[r2SCAN + SOC] CsCa(NO₂)₃ (R3, no. 146), holes in the valence band (remark: The holes are so heavy that they may hop rather than move in bands, which the calculation assumes): Seebeck coefficient (1e+18 cm⁻³ doping, 600 K) = 835 μV/K, Seebeck coefficient (1e+19 cm⁻³ doping, 600 K) = 637 μV/K, Seebeck coefficient (1e+20 cm⁻³ doping, 600 K) = 438 μV/K, Seebeck coefficient (1e+21 cm⁻³ doping, 600 K) = 239 μV/K
[HSE06 + SOC] Ba(C₂H₂O₄)(C₂O₄)·2H₂O (C2/c, no. 15), holes in the valence band (remark: The holes are so heavy that they may hop rather than move in bands, which the calculation assumes): (PF/τ)_max (300 K) = 6.9 ×10¹⁰ W/(m K² s), (PF/τ)_max (600 K) = 4.9 ×10¹⁰ W/(m K² s), (PF/τ)_max (900 K) = 3.8 ×10¹⁰ W/(m K² s)
[r²SCAN] Ba2Sr2Y2Cu6O13 (Fmm2): highest phonon frequency ω_max = 682 1/cm, highest LO phonon frequency at Γ = 680 1/cm, average phonon frequency ⟨ω⟩ = 273 1/cm, Debye temperature θ_D from the average phonon frequency = 524 K, width of the largest phonon bandgap = 0 1/cm, E_ZPE = 50.8 meV atom⁻¹
[r2SCAN + SOC] BaCaTa₂O₇ (Immm, no. 71), electrons in the conduction band: Seebeck coefficient (1e+18 cm⁻³ doping, 300 K) = -503 μV/K, Seebeck coefficient (1e+19 cm⁻³ doping, 300 K) = -306 μV/K, Seebeck coefficient (1e+20 cm⁻³ doping, 300 K) = -126 μV/K, Seebeck coefficient (1e+21 cm⁻³ doping, 300 K) = -24 μV/K
[r²SCAN] KEuPdO3 (C2/m): √⟨u²⟩ per Cartesian component for K at 0 K = 0.058 Å, √⟨u²⟩ per Cartesian component for Eu at 0 K = 0.033 Å, √⟨u²⟩ per Cartesian component for Pd at 0 K = 0.033 Å, √⟨u²⟩ per Cartesian component for O at 0 K = 0.061 Å
[r2SCAN+rVV10] Cs₄ZrO₄ (P2₁/c, no. 14), temp. 300 K: lattice component of thermal conductivity (κ_l) = 0.59 W/m·K, monoisotopic lattice thermal conductivity = 0.59 W/m·K, lattice thermal conductivity at a grain size of 100 nm = 0.55 W/m·K, lattice component of thermal diffusivity = 0.41 mm²/s, constant-volume heat capacity = 1.45 MJ/(m³ K), specific-heat-weighted anharmonic phonon linewidth in percent of frequency = 6.4
[PBEsol + SOC] CaMg₂Au (Cmcm, no. 63): a-axis resistivity at 300 K = 12 μΩ-cm, electrical resistivity along the b axis at 300 K = 23 μΩ-cm, electrical resistivity along the c axis at 300 K = 16 μΩ-cm
[r²SCAN] LaBiAl2O6 (Imm2), at 600 K: force from third-order IFCs as % of that from second-order IFCs at classical thermal displacements = 18, four-phonon scattering as a percentage of all scattering of heat-carrying phonons = 19, Wigner coherence term as a percentage of total κ_L = 37